First-principles data

Compound; Space group; Case; Method; Remark; Highest phonon wavenumber at q = 0 (without LO–TO splitting) [1/cm]
HgZnPb2As4; I-4; -; PET-OMat-S (machine-learned potential); without LO-TO splitting; 203
Pd2CuAl; Cmmm; -; DFT (PBEsol); without LO-TO splitting; 282
Co6Zn3Si2Ge; Cmmm; (001) plane strained biaxially by +2%; DFT (r2SCAN); without LO-TO splitting; 359
Ca3SnS4; P4/mmm; -; DFT (PBEsol); without LO-TO splitting; 266